SnF₄ bulk (I4/mmm), etch reaction SnF4(s) + 4 C2H6(g) → Sn(C2H5)4(g) + 4 HF(g) by HSE06-D3(BJ)//r2SCAN+rVV10 (remark: only r2SCAN+rVV10 has a lab check's verdict) -> net reaction energy per atom removed 4.63 eV